DFT results

CoIr3Ni (Cm)
functional: GGA-PBEsol
density of states within about 0.4 eV of the Fermi level: 1.269 states/eV per atom
spin polarisation near the Fermi level: -12.98 %
shear modulus (Hill average): 171.7 GPa
Young's modulus (Hill average): 436.0 GPa
highest zone-centre vibration of the computed cell: 245.9 cm⁻¹
largest spin moment on one atom: 1.008 μB

Sn3Ge3Pb2 (R3m)
functional: rev-vdW-DF2
density of states within about 0.4 eV of the Fermi level: 0.178 states/eV per atom

tetragonal manganese rhodium arsenide Mn₃RhAs (No. 115)
functional: LDA+SOC
density of states within about 0.4 eV of the Fermi level: 1.125 states/eV per atom
largest spin moment on one atom: 2.556 μB
largest orbital moment on one atom, in size: 0.043 μB

CoNiCuIn (Pmmm)
functional: r2SCAN+rVV10
density of states within about 0.4 eV of the Fermi level: 0.467 states/eV per atom
spin polarisation near the Fermi level: -18.31 %
largest spin moment on one atom: 1.752 μB